Calculations on 2H-AuAlO2 (P63/mmc) (-0.5% biaxial strain in the (0001) plane) with PBEsol yield a strain-induced change in total energy of 0.807 meV atom⁻¹, an average of the two in-plane principal stresses (tension taken as positive) of -1.912 GPa and a hole effective mass m_h* harmonically averaged over directions of 1.478 mₑ.